{"formula": "monoclinic TlCaGeBr5", "sg": "C2/c", "xc": "r2SCAN+rVV10", "atomic volume [Å³/atom]": 34}
{"formula": "tetragonal TiNbNiAu", "sg": "P4mm", "xc": "r2SCAN", "electron occupation of the 3d subshell per titanium atom": 2.9, "occupied Ti 3d band center relative to the Fermi level [eV]": -1.86, "electron occupation of the 4d subshell per niobium atom": 4.3, "occupied Nb 4d band center relative to the Fermi level [eV]": -2.33, "electron occupation of the 3d subshell per nickel atom": 8.8, "occupied Ni 3d band center relative to the Fermi level [eV]": -2.06}
{"formula": "ZrPtAl", "sg": "P-62m", "xc": "r2SCAN", "product of resistivity and electron mean free path along the least favourable axis [×10⁻¹⁶ Ω m²]": 28.9}
{"formula": "Mn2ZnGa2", "sg": "C2/m", "xc": "r2SCAN", "d(log moment)/d(log volume)": 0.72, "K [GPa]": 63.7}
{"formula": "In2ThBr6", "sg": "C2/c", "xc": "r2SCAN with spin–orbit coupling", "hole-band spin splitting [meV]": 0.00, "valence-band spin-splitting strength αv [eV Å]": 0.00, "spin splitting of the conduction band [meV]": 0.00, "linear spin-splitting coefficient of the conduction band [eV Å]": 0.00}
{"formula": "monoclinic RhVSe4", "sg": "Cm", "xc": "HSE06", "computed min. direct gap [eV]": 0.38, "computed band gap with SOC [eV]": 0.09, "computed minimum direct band gap with spin-orbit coupling [eV]": 0.32}
{"formula": "monoclinic ScTa5C4", "sg": "C2/m", "xc": "r2SCAN", "Sc 3d partial density of states at the Fermi level per eV per Sc atom": 0.14, "Ta 5d partial density of states at the Fermi level per eV per Ta atom": 0.51, "C 2p partial density of states at the Fermi level per eV per C atom": 0.091}
{"formula": "cubic MgInGa", "sg": "F-43m", "xc": "r2SCAN", "interband part of Im ε(ω) at a photon energy of 3 eV": 22, "interband part of Im ε(ω) at a photon energy of 5 eV": 3.0}